{"compound": "anti-Ruddlesden-Popper Ca₄Sb₂O", "method": "LDA", "CBM effective mass [m_e]": 0.18}
{"compound": "GaB3P4", "space_group": "P-43m", "method": "PBE", "CBM effective mass [m_e]": 0.25}
{"compound": "tetragonal Sr₂K₅As₃", "space_group": "I4/mmm, #139", "method": "PBEsol", "remark": "doubtful: the gap is so narrow that the bands may be inverted", "CBM effective mass [m_e]": 0.14}
{"compound": "cubic Al₄AsP₃", "space_group": "P4̄3m, #215", "method": "PBEsol", "CBM effective mass [m_e]": 0.29}
{"compound": "monoclinic Ga₃InSe₄", "space_group": "Cm, #8", "method": "LDA", "CBM effective mass [m_e]": 0.07}
{"compound": "rhombohedral BiSbTe₃", "space_group": "R3m, #160", "system": "two-dimensional crystal, 3 monolayers", "method": "r2SCAN+D4", "CBM effective mass [m_e]": 0.14}
{"compound": "orthorhombic B₃PN₂", "space_group": "Cmc2₁, #36", "method": "PBEsol", "CBM effective mass [m_e]": 0.38}
{"compound": "rhombohedral Ta₂LiNaO₆", "space_group": "R3, #146", "method": "LDA", "remark": "doubtful", "CBM effective mass [m_e]": 0.88}
{"compound": "BaSrHfTiO6", "space_group": "F-43m", "method": "PBEsol", "CBM effective mass [m_e]": 0.63}
{"compound": "beta-InSe", "space_group": "P6₃/mmc, #194", "experiment": "InSe (phase not stated): electron mass = 0.143 m_e", "method": "PBEsol+D3", "remark": "doubtful: the gap is so narrow that the bands may be inverted", "CBM effective mass [m_e]": 0.06}
{"compound": "monoclinic Sb₂AsPO₁₀", "space_group": "C2, #5", "method": "PBE", "CBM effective mass [m_e]": 0.53}
{"compound": "rhombohedral Sc₃InO₆", "space_group": "R3, #146", "method": "PBEsol", "CBM effective mass [m_e]": 0.57}